DFT results

When a Xe atom (bonded to Si of the surface) of reacted XeF2 (split into Xe (on Si) and 2 × F (on Si)) on clean (0001) surface of β-Si3N4 (coverage = 0.67/nm2) is calculated with PBEsol ΔSCF on r2SCAN+rVV10 geometries (remark: not checked against measurements; the surface is metastable, as it has a lower form; other products may be lower; less sure, as electrons probably drifted into a level that the hole pulls down), the Xe 3d5/2 BE shift from Xe with 2 bonded F neighbors in XeF2 vapor is -3.38 eV.
We ran PBEsol ΔSCF on r2SCAN+rVV10 geometries on a Xe atom (bonded to Hf of the surface) of reacted XeF2 (split into Xe (on Hf) and 2 × F (on Hf)) on HfO2(001) (monoclinic, clean surface) (coverage = 0.95/nm2) (remark: not checked against measurements; the surface is metastable, as it has a lower form; other products may be lower) and found that its Xe 3d5/2 BE shift from Xe with 2 bonded F neighbors in XeF2 vapor is -3.84 eV.